DFT results

| Formula | Symmetry | Theory | Remark | ΔE_mix vs. I4̄2m Ag₂CdSiS₄ and I4̄2m Au₂CdSiS₄ [meV per atom] |
|---|---|---|---|---|
| tetragonal AgAuCdSiS₄ | I4̄ | LDA | doubtful: the cell and its end members may not have kept one structure | -0.641 |